Q: What does PBEsol + Boltzmann transport with a constant mean free path give for Ba5Ga5Sn (P-6m2) (r2SCAN structure) (remark: the same calculation in r2SCAN missed its lab check; may not be converged)?
A: The initial slope dρ_H/dB of the ordinary Hall resistivity for B ∥ a at 295 K (negative if electron-like) is 19.1 ×10⁻¹⁰ m³/C, the low-field ordinary Hall coefficient RH at 295 K for B ∥ c is -6.13 ×10⁻¹⁰ m³/C and the direction-averaged ordinary low-field Hall coefficient RH at 295 K (negative for electrons) is 10.7 ×10⁻¹⁰ m³/C.

Q: What does transition-state theory on rev-vdW-DF2//r²SCAN+rVV10 give for (3-aminopropyl)triethoxysilane adsorbed on methylated amorphous SiO2 (a model of SiOCH), with 2.8 Si-CH3 and 1.4 OH per nm² (1.45 nm² cell, gas at 10 Pa) (remark: not checked against measurements; one patch of a glass that a learned potential made; the slab may have a lower form)?
A: The log10 of the equilibrium fractional coverage of the molecular (non-dissociated) precursor state at 250 °C, ignoring its reactions is -5.6.

Q: What does r²SCAN+rVV10 give for polar orthorhombic (Pca21) ZrO2 ((111) film at +2% biaxial strain, uniform polarization reversal with oxygen crossing the cation planes, through Pbcm)?
A: The saddle-point volume per cation site is 34.05 Å3 and the calculated band-gap energy (at the transition state) is 4.5 eV.

Q: What does r²SCAN+rVV10 give for wurtzite Al0.75Sc0.25N co-doped with Mg (8.33% of cation sites) and Hf (8.33% of cation sites) (stress-free, one quasi-random Al28Sc12Hf4Mg4N48 cell) (remark: not checked against measurements)?
A: The cell parameter a is 3.297 Å and the unit-cell parameter c is 4.991 Å.

Task: estimate the PBE0-D3(BJ)/SMD//B3LYP-D4 result for aqueous-phase Si–O bond scission in the SiO2 cluster model Si(OSiH3)(OH)2-OSiH3 by HF in the presence of HCl (3 further explicit waters, etchant at 1 mol/L, its parts already together, associative path) (remark: this method missed its lab check).
Answer: ΔG‡ at 25 °C (maximum rise in G from the reactants or any prior minimum) 65.2 kJ/mol and base-10 logarithm of the per-bond Eyring rate in s⁻¹ at 25 °C and a pre-associated etchant concentration of 1 mol L⁻¹ 1.4

Q: What does HSE06 give for oxygen vacancy near the a-Al2O3/a-SiO2 interface (0.6 Å into the amorphous Al2O3 from interface 1, total charge 0, reaction: the O vacancy + H2 → 2 H on its cations) (remark: one path at one site in one model; not checked against measurements)?
A: The formation energy of the initial state from the neutral site and gas-phase H2 is 0.76 eV, the energy of the transition state with respect to the neutral site plus free H2 is 1.47 eV and the ΔEFS vs. neutral site + H2(g) is -0.38 eV.

Task: estimate the ωB97M-V//ωB97X-D3(BJ) result for the gas-phase dissociative electron attachment e⁻ + SnMe3(NH2) → SnMe2(NH2)⁻ + CH3 (remark: not checked against measurements).
Answer: Eth (thermochemical, 0 K) 1.24 eV

Q: What does HSE06 on r²SCAN geometries give for an In atom (bonded to 5 O; to 6 O without the defect; 3.68 Å from the defect) at interstitial H (charge -1; as a hydroxyl; nearest metals Zn at 2.3 Å, Zn at 2.5 Å, In at 2.6 Å, In at 2.6 Å and In at 2.9 Å) in amorphous indium gallium zinc oxide with an atomic ratio of In:Ga:Zn = 3:1:2 (remark: such values missed their lab check, which had only other elements; a learned potential made the glass; it may ionize in a larger cell; metals trap two of the electrons, and in HSE06 such forms are almost never as stable as charge +1)?
A: The C_Q(¹¹⁵In) is 203 MHz.

Q: What does r²SCAN give for a freestanding (112) thin film (t = 1.74 nm) of tetragonal PTa (I41md, tetragonal) (16 atomic layers, unlike faces with the top one Ta-terminated) (remark: this method missed its lab check on elements' work functions; magnetic here, unlike the bulk, perhaps spuriously)?
A: The average work function of the top and bottom surfaces is 4.14 eV.

Q: What does B2GP-PLYP-D3(BJ)//ωB97X-D3(BJ) give for the gas-phase dissociative ionization e⁻ + SiMe2(NEt2) → SiMe(NEt2)⁺ + CH3 + 2 e⁻ (remark: not checked against measurements)?
A: The Eth (thermochemical, 0 K) is 9.30 eV.

Task: estimate the HISS result for interstitial hydrogen near the interface between amorphous SiO2 and the underlying amorphous InGaZnO4 (0.6 Å into the amorphous SiO2 from interface 2, bonded to 1 O at charge +1, bonded to 1 Si at charge -1) (remark: one site in one model; one charge is only metastable; its depth differs with its charge; the same calculation in HSE06 missed its lab check).
Answer: defect level (+1/-1) above EV of a-InGaZnO4 3.83 eV

Q: What does HSE06 give for wurtzite Al0.75Sc0.25N co-doped with Zn (8.33% of cation sites) and Si (8.33% of cation sites) (stress-free, one quasi-random Al28Sc12Si4Zn4N48 cell) (remark: this method missed its lab check)?
A: The calculated band-gap energy (counting any defect levels) is 3.8 eV.